{"formula": "the midpoint of the slip by 1/2[1-11] on (110) in a random bcc W0.75Mo0.25 alloy", "case": "without segregation", "xc": "r2SCAN meta-GGA", "remark": "rough", "out-of-plane expansion at the fault [Å]": 0.20}
{"formula": "non-polar orthorhombic (Pbcn) ZrO2 with Sn on 37.5% of the cation sites", "case": "stress-free, one quasi-random Zr20Sn12O64 cell", "xc": "r2SCAN+rVV10", "ECN(Sn)": 5.9, "mean Sn bond length [Å]": 2.068, "ECN(Zr)": 5.7, "mean Zr bond length [Å]": 2.093, "ECN(O)": 2.9, "mean O bond length [Å]": 2.083}
{"formula": "the gas-phase dissociation SnO → Sn + O", "xc": "CCSD(T)//ωB97X-D3(BJ)", "remark": "not checked against measurements; an atom's spin-orbit lowering may be too small", "bond dissociation energy (BDE) at 0 K [eV]": 5.48}
{"formula": "fluorinated α-Al2O3(0001), with 10.2 F per nm²", "case": "reaction AlBr2* + F* + HBr(g) → AlBr3* + HF(g) at a top Al atom (originally bonded to 3 F and 3 O), in a rebuilt form of the surface, 1.37 nm² cell", "xc": "RPBE//r2SCAN+rVV10", "remark": "not checked against measurements; a state may be metastable; the starting site has a lower form; the surface has many rebuilt forms, and lower ones may exist", "reaction energy for uptake of the ligand [eV]": 0.54}
{"formula": "Ge(110) covered with hydrogen except at the reacting site", "case": "band of the antisymmetric Ge-H stretch of GeH3 bonded to Ge (2 modes per cell) at the reacting site after the step GeH4(g) → GeH3* + H* (at two bonded surface atoms (bare Ge and bare Ge)), lateral cell size 1.4 nm²", "xc": "rev-vdW-DF2", "remark": "the product may have lower forms", "mean length of the bonds involved in the stretch [Å]": 1.541}
{"formula": "amorphous In-Ga-Zn oxide (In:Ga:Zn = 1:2:1)", "case": "O atom (bonded to 1 Ga and 2 Zn; 2.87 Å from the defect) at an O vacancy (charge +2; the missing O was bonded to 3 Ga; nearest metals Ga at 2.5 Å, Ga at 2.7 Å, Ga at 3.3 Å, Zn at 3.3 Å and Zn at 3.4 Å)", "xc": "r2SCAN meta-GGA", "remark": "not checked against measurements; a learned potential made the glass; includes a lasting rearrangement of the glass; without the cell's charged background, about 0.2 eV higher per unit of positive charge; with the core hole its sign may differ", "initial-state O 1s core-level binding energy shift relative to the O average in the defect-free film [eV]": -0.39, "initial-state O 1s core-level shift (CLS) from the same atom's binding energy in the pristine structure [eV]": 0.16}
{"formula": "the reaction C2H2* → 2 CH* on Al-terminated γ-TiAl(110)", "xc": "harmonic transition-state theory on r2SCAN+rVV10//rev-vdW-DF2", "remark": "the same calculation in rev-vdW-DF2 missed its lab check on barriers; the slab's lower magnetic state isn't used", "log10(k_1/s⁻¹), forward step, T = 200 °C": 10.1, "log10(k_1/s⁻¹), forward step, T = 300 °C": 10.7, "log10(k_1/s⁻¹), forward step, T = 400 °C": 11.1, "base-10 logarithm of the per-site reverse rate constant in s⁻¹ at 300 °C and unit coverages": 4.6, "log10 of the reactive sticking coefficient at 300 °C": 0.0}
{"formula": "TiN", "sg": "Fm-3m", "case": "in hydrostatic tension", "xc": "r2SCAN meta-GGA", "remark": "run without spin, though a magnetic state lies lower at the highest stress; past the first instability in r2SCAN", "relative volume change at 6% mean linear strain [%]": 19.1, "relative volume change at 8% mean linear strain [%]": 26.0, "relative volume change at 10% mean linear strain [%]": 33.1, "relative volume change at 12% mean linear strain [%]": 40.5, "relative volume change at 14% mean linear strain [%]": 48.2, "relative volume change at 16% mean linear strain [%]": 56.1}